C4H16I4N2O2Pb (P21/c), (100) surface, ending in OH over H, H and H | r2SCAN+rVV10 | H surface-atom displacement along the outward normal, referenced to the slab center: -0.61 Å | O surface-atom displacement along the outward normal, referenced to the slab center: -0.46 Å
Ag3Sn (Fm-3m), (111) surface, ending in half a plane of Sn over Ag | r2SCAN | Sn surface-atom displacement along the outward normal, referenced to the slab center: -0.21 Å